{"formula": "Mo(110), with half a layer of O in threefold hollows (2×1)", "case": "reaction HfCl4 → HfCl3* + Cl* at a full inhibitor layer of butanethiol (bound by BuSH → C4H9S* + ½ H2; 5.0 per nm²), less one molecule per cell,, 1.82 nm² cell, gas at 10 Pa", "xc": "transition-state theory on rev-vdW-DF2//r2SCAN+rVV10", "remark": "not checked against measurements; from a constrained structure, not a true saddle; the inhibitors move aside, over an unknown barrier; the reference layer relaxed to a lower form; the top may be a constrained point on the way into the layer; with estimated vibrations", "common logarithm of the forward reaction rate coefficient (per second, from the adsorbed state) at 250 °C": 9.8}
{"formula": "amorphous SiO2 with 4.1 OH per nm²", "case": "reaction O-[C10H23Si]* + HfCp(NMe2)3 → O-Hf(C5H5)(NMe2)2* + [C10H23Si]NMe2 (HfCp(NMe2)3 = (cyclopentadienyl)tris(dimethylamido)hafnium) at a full inhibitor layer of (dimethylamino)dimethyl(octyl)silane (bound by SiMe2(nOct)(NMe2) + H* → SiC10H23* + C2H7N; 2.8 per nm²), less one molecule per cell,, 1.45 nm² cell, gas at 10 Pa", "xc": "transition-state theory on rev-vdW-DF2//r2SCAN+rVV10", "remark": "not checked against measurements; one patch of a glass that a learned potential made; the reference layer relaxed to a lower form; the slab has a lower form; with estimated vibrations", "common logarithm of the forward reaction rate coefficient (per second, from the adsorbed state) at 250 °C": -19.5}
{"formula": "clean TiN(100)", "case": "reaction Ru(EtCp)(NC4H4) → Ru(EtCp)* + NC4H4* (Ru(EtCp)(NC4H4) = (ethylcyclopentadienyl)(pyrrolyl)ruthenium) at a full inhibitor layer of butanethiol (bound by BuSH → C4H9S* + ½ H2; 5.6 per nm²), lateral cell area 1.78 nm², under 10 Pa of gas", "xc": "transition-state theory on optB88-vdW//r2SCAN+rVV10", "remark": "not checked against measurements; from a constrained structure, not a true saddle; its electronic state is in doubt; the inhibitors move aside, over an unknown barrier; the reference layer relaxed to a lower form; with estimated vibrations", "common logarithm of the forward reaction rate coefficient (per second, from the adsorbed state) at 250 °C": -53.7}
{"formula": "bare TiSi2(001) in the C54 phase", "case": "reaction Hf(NMe2)4 → C8H23HfN4* + H* (by C-H scission; Hf(NMe2)4 = tetrakis(dimethylamido)hafnium) at a full inhibitor layer of pyridine (bound by pyridine → C5H4N* + H*; 3.8 per nm²), less one molecule per cell,, lateral cell area 1.57 nm², under 10 Pa of gas", "xc": "transition-state theory on r2SCAN+rVV10", "remark": "not checked against measurements; from a constrained structure, not a true saddle; its electronic state is in doubt; the slab has a lower form; with estimated vibrations", "common logarithm of the forward reaction rate coefficient (per second, from the adsorbed state) at 250 °C": -7.7, "common logarithm of the rate coefficient for the reverse process (per second) at 250 °C": 4.2, "lg of the reactive collision probability at the surface at 250 °C": -18.7}
{"formula": "β-Si3N4(0001) with 6.0 OH and 6.0 NH per nm², carrying the product of O-H* + Ru(PhEt)(Et-chd) → O-Ru(PhEt)(Et-chd·H)*", "case": "reaction Ru(PhEt)(Et-chd·H)* + H2 → RuH(PhEt)(Et-chd·H)* + H* (with that H on an atom that held the fragment), 1.50 nm² cell, gas at 10 Pa", "xc": "transition-state theory on rev-vdW-DF2//r2SCAN+rVV10", "remark": "not checked against measurements; a lower path may exist; the slab has a lower form; with estimated vibrations", "common logarithm of the forward reaction rate coefficient (per second, from the adsorbed state) at 250 °C": 2.6}
{"formula": "H-terminated Si(110) (one H per top-layer Si atom)", "case": "reaction MoCl5 → MoCl5* (in which the surface's Si-Si bond parts), lateral cell area 1.25 nm², under 10 Pa of gas", "xc": "transition-state theory on HSE06-D3(BJ)//r2SCAN+rVV10", "remark": "r2SCAN+rVV10 missed its lab check on sticking probabilities; its electronic state is in doubt; with estimated vibrations", "common logarithm of the forward reaction rate coefficient (per second, from the adsorbed state) at 250 °C": 7.9}
{"formula": "pristine Cu(111)", "case": "reaction Ru(tmm)(CO)3 → Ru(tmm)(CO)2* + CO* (Ru(tmm)(CO)3 = tricarbonyl(trimethylenemethane)ruthenium) at a full inhibitor layer of benzenethiol (bound by PhSH → C6H5S* + ½ H2; 5.4 per nm²), lateral cell area 1.48 nm², under 10 Pa of gas", "xc": "transition-state theory on optB88-vdW//r2SCAN+rVV10", "remark": "not checked against measurements; a surface atom is drawn up, over an unknown barrier; from a constrained structure, not a true saddle; with estimated vibrations", "common logarithm of the forward reaction rate coefficient (per second, from the adsorbed state) at 250 °C": -13.3, "lg of the reactive collision probability at the surface at 250 °C": -26.7}
{"formula": "(0001)-oriented wurtzite ZnO with a hydroxyl-terminated surface carrying 5.6 bridged OH groups/nm²", "case": "reaction HfCl4 → HfCl3* + Cl* at a full inhibitor layer of butanethiol (bound by BuSH + OH* → C4H9S* + H2O; 5.5 per nm²), less one molecule per cell,, lateral cell area 1.44 nm², under 10 Pa of gas", "xc": "transition-state theory on HSE06-D3(BJ)//r2SCAN+rVV10", "remark": "not checked against measurements; from a constrained structure, not a true saddle; the polar slab has an unscreened field; the top may be a constrained point on the way into the layer; the top of the way in, as none of the reaction's own was located; with estimated vibrations", "common logarithm of the forward reaction rate coefficient (per second, from the adsorbed state) at 250 °C": 2.1}
{"formula": "surface-hydroxylated (-111)-oriented monoclinic HfO2 carrying 2.3 terminally bound and 2.3 bridged OH per nm²", "case": "reaction Hf(NMe2)4 → Hf(NMe2)3* + NMe2* (Hf(NMe2)4 = tetrakis(dimethylamido)hafnium) at a full inhibitor layer of aniline (bound by aniline + OH* → C6H6N* + H2O; 4.6 per nm²), less one molecule per cell,, lateral cell area 1.31 nm², under 10 Pa of gas", "xc": "transition-state theory on rev-vdW-DF2//r2SCAN+rVV10", "remark": "not checked against measurements; from a constrained structure, not a true saddle; with estimated vibrations", "common logarithm of the forward reaction rate coefficient (per second, from the adsorbed state) at 250 °C": -36.0}
{"formula": "bare Ru(0001)", "case": "reaction HfCl4 → HfCl3* + Cl* at a full inhibitor layer of CF3C2H4SH (bound by CF3C2H4SH → C3H4SF3* + ½ H2; 5.7 per nm²), 1.57 nm² cell, gas at 10 Pa", "xc": "transition-state theory on rev-vdW-DF2//r2SCAN+rVV10", "remark": "not checked against measurements; an inhibitor lifts off the surface, over an unknown barrier; from a constrained structure, not a true saddle; includes a rearrangement of the surface; the inhibitors move aside, over an unknown barrier; the top may be a constrained point on the way into the layer; with estimated vibrations", "common logarithm of the forward reaction rate coefficient (per second, from the adsorbed state) at 250 °C": -19.1}
{"formula": "bare cubic TaN(100), distorted", "case": "reaction SiMe2(NMe2)2 → C6H17N2Si* + H* (by C-H scission, with the H going to the surface's N; SiMe2(NMe2)2 = bis(dimethylamino)dimethylsilane), lateral cell area 1.54 nm², under 10 Pa of gas", "xc": "transition-state theory on optB88-vdW//r2SCAN+rVV10", "remark": "r2SCAN+rVV10 missed its lab check on sticking probabilities; a structure isn't fully relaxed; its electronic state is in doubt; the ideal slab's distortion is peculiar to this cell; with estimated vibrations", "common logarithm of the forward reaction rate coefficient (per second, from the adsorbed state) at 250 °C": 5.0}
{"formula": "pristine W(110)", "case": "reaction [C4H9S]* + SiH2(NEt2)2 → NEt2* + [C4H9S]SiH2(NEt2) (SiH2(NEt2)2 = bis(diethylamino)silane) at a full inhibitor layer of butanethiol (bound by BuSH → C4H9S* + ½ H2; 6.1 per nm²), less one molecule per cell,, lateral cell area 1.48 nm², under 10 Pa of gas", "xc": "transition-state theory on optB88-vdW//r2SCAN+rVV10", "remark": "not checked against measurements; from a constrained structure, not a true saddle; the reference layer relaxed to a lower form; with estimated vibrations", "common logarithm of the forward reaction rate coefficient (per second, from the adsorbed state) at 250 °C": -33.0}
{"formula": "OH-terminated amorphous Al2O3 (7.2 OH nm⁻²)", "case": "reaction O-H* + AlMe2(OiPr) → O-AlMe(OiPr)* + CH4 (AlMe2(OiPr) = isopropoxodimethylaluminium) at a full inhibitor layer of (dimethylamino)trimethylsilane (bound by SiMe3(NMe2) + H* → SiC3H9* + C2H7N; 2.7 per nm²), lateral cell area 1.11 nm², under 10 Pa of gas", "xc": "transition-state theory on optB88-vdW//r2SCAN+rVV10", "remark": "not checked against measurements; one patch of a glass that a learned potential made; the slab has a lower form; with estimated vibrations", "common logarithm of the forward reaction rate coefficient (per second, from the adsorbed state) at 250 °C": -0.2}
{"formula": "native oxide of tungsten, modeled as amorphous WO3 with 4.1 OH per nm²", "case": "reaction O-[C6H11]* + MoO2Cl2 → O-MoOCl2(O[C6H11])* at a full inhibitor layer of 3-hexyne (bound by hexyne + H* → C6H11*; 2.7 per nm²), lateral cell area 1.46 nm², under 10 Pa of gas", "xc": "transition-state theory on optB88-vdW//r2SCAN+rVV10", "remark": "not checked against measurements; a surface atom is drawn up, over an unknown barrier; from a constrained structure, not a true saddle; its electronic state is in doubt; one patch of a glass that a learned potential made; with estimated vibrations", "common logarithm of the forward reaction rate coefficient (per second, from the adsorbed state) at 400 °C": -8.6}
{"formula": "pristine Pt(111)", "case": "reaction Ru(acac)2(CO)2 → Ru(acac)(CO)2* + acac* (Ru(acac)2(CO)2 = bis(acetylacetonato)dicarbonylruthenium), lateral cell area 1.67 nm², under 10 Pa of gas", "xc": "transition-state theory on rev-vdW-DF2//r2SCAN+rVV10", "remark": "this method missed its lab check on sticking probabilities; a higher saddle may lie on the way; its electronic state is in doubt; the adsorbed molecule has a nearly broken bond; the saddle may be that of another motion; with estimated vibrations", "common logarithm of the forward reaction rate coefficient (per second, from the adsorbed state) at 250 °C": 5.2}
{"formula": "amorphous Si2N2O slab bearing NH2 (1.7 nm⁻²), OH (3.4 nm⁻²) and NH (3.4 nm⁻²)", "case": "reaction N-H* + Ru(PhEt)(Et-chd) → N-Ru(PhEt)(Et-chd·H)* (Ru(PhEt)(Et-chd) = (1-ethyl-1,4-cyclohexadiene)(ethylbenzene)ruthenium), lateral cell area 1.18 nm², under 10 Pa of gas", "xc": "transition-state theory on optB88-vdW//r2SCAN+rVV10", "remark": "r2SCAN+rVV10 missed its lab check on sticking probabilities; a lower path may exist; its edge-sharing tetrahedra may be unusually reactive; one patch of a glass that a learned potential made; the slab has a lower form; with estimated vibrations", "common logarithm of the forward reaction rate coefficient (per second, from the adsorbed state) at 250 °C": -4.2}
{"formula": "Si0.5Ge0.5(100)-(2×1), with one H on each dimer atom", "case": "reaction Si-H* + B2H6 → Si-B2H5* + H2, 1.22 nm² cell, gas at 10 Pa", "xc": "transition-state theory on ωB97M-V//r2SCAN+rVV10", "remark": "r2SCAN+rVV10 missed its lab check on sticking probabilities; an approximate top, which may be no true saddle; one random arrangement of the alloy; with estimated vibrations", "common logarithm of the forward reaction rate coefficient (per second, from the adsorbed state) at 250 °C": -6.0}
{"formula": "disordered RuO2 layer on Ru(0001), with 3.8 OH per nm² (a model of ruthenium's native oxide)", "case": "reaction [C6H5N]H* + Ru(EtCp)2 → [C6H5N]Ru(EtCp)* + EtCpH (Ru(EtCp)2 = bis(ethylcyclopentadienyl)ruthenium) at a full inhibitor layer of aniline (bound by aniline + OH* → C6H6N* + H2O; 3.8 per nm²), less one molecule per cell,, 1.57 nm² cell, gas at 10 Pa", "xc": "transition-state theory on optB88-vdW//r2SCAN+rVV10", "remark": "not checked against measurements; its electronic state is in doubt; one patch of a glass that a learned potential made; with estimated vibrations", "common logarithm of the forward reaction rate coefficient (per second, from the adsorbed state) at 250 °C": -17.3}